Q: What does r²SCAN give for CaAu2In3 (Pmc2_1)?
A: The unscreened Drude ħω_p is 4.33 eV, the minimum unscreened ħω_p over polarizations is 3.01 eV, the lowest plasmon energy is 11.14 eV, the Q_LSP (−ε′/ε″) at 633 nm is 0.80, the solar absorptivity of the opaque material is 27 % and the luminous transmittance of a 10 nm thick film is 20 %.

Task: estimate the r²SCAN result for ScZr2Mn9 (C2).
Answer: logarithmic derivative of the magnetic moment with respect to volume 1.05 and bulk modulus of elasticity 69.7 GPa

Task: estimate the r²SCAN result for Sc4FePd (C2/c).
Answer: shortest Sc–Fe distance 2.61 Å and shortest Sc–Pd distance 2.82 Å

Task: estimate the r2SCAN+rVV10 result for Cs2LiAlAs2 (Ibam).
Answer: a-axis hole mass mh,a 1.4 m0 and hole eff. mass (c direction) 1.8 m0